Computed values

- ScZnGa4 (Immm): r²SCAN G-modulus 36.8 GPa, E-modulus 95.8 GPa, transverse contraction ratio 0.30, theoretical density 6.36 g/cm^3, inverse volume compressibility 79.9 GPa, Ranganathan–Ostoja-Starzewski anisotropy index 0.14
- orthorhombic TiNbB₃ (Cmcm, #63): r²SCAN interband imaginary permittivity ε″ at 3 eV 17, interband imaginary permittivity ε″ at 5 eV 11
- monoclinic K₂Ni(SeO₄)₂·6H₂O (P2₁/c, #14): r2SCAN+U electron effective mass along [100] 0.61 mₑ, electron effective mass perpendicular to the ab plane 0.63 mₑ, electron mass parallel to the b-axis 0.65 mₑ
- La5MgZn4 (P4/mmm): r²SCAN average partial charge on lanthanum by Bader partitioning 1.02 e, average partial charge on magnesium by Bader partitioning -0.46 e, average partial charge on zinc by Bader partitioning -1.16 e
- rhombohedral Rb₄CrNp₃S₈ (R3̄m, #166): r2SCAN+rVV10 mean Rb Bader volume 27.2 Å³, mean Cr Bader volume 11.9 Å³, mean Np Bader volume 20.8 Å³, mean S Bader volume 30.8 Å³
- monoclinic Cu₆Au₂Zn (C2/m, #12): r²SCAN unscreened plasma energy of the conduction electrons 6.64 eV, minimum principal-axis bare plasma energy ħω_p,min 6.23 eV, localized surface plasmon resonance quality factor −ε1/ε2 at 633 nm 1.3, solar absorptance αs (opaque) 23 %, luminous transmittance of a 10 nm thick film 36 %, width of the hyperbolic frequency range 0.00 eV
- BaSrFe4O8 (Cmc21): HSE06 size of the largest magnetic moment inside any iron atomic sphere 3.72 μ_B
- AgPd2F6 (P42/mnm): r²SCAN average volume per atom 14.2 Å3/atom
- hexagonal Li₃Ca₃Bi₂Sb (P6̄2m, #189): r2SCAN+rVV10 in-plane (ab) hole effective mass 0.75 mₑ, hole effective mass along c 0.18 mₑ
- BaZnTeO5 (C2/c): r²SCAN electron density-of-states effective mass 0.36 mₑ, 300 K effective density of conduction-band states NC 5.4e+18 cm^-3, energy separation to the next conduction band 2.79 eV, mh 3.3 mₑ, mdh* 4.3 mₑ, VB effective density of states at 300 K 2.3e+20 cm^-3
- ZnSb2F12 (P-1): r2SCAN + SOC valence-band spin-splitting energy 0.00 meV, coefficient α of the SOC-induced valence-band spin splitting 0.00 eV Å, conduction-band spin splitting 0.00 meV, conduction-band spin-splitting coefficient α 0.00 eV Å
- trigonal CeNiBr₆ (P3̄1m, #162): r2SCAN+U+rVV10 shifted to the HSE06 gap ordinary refractive index at 589 nm 2.15, refractive index along the c axis at 589 nm 2.45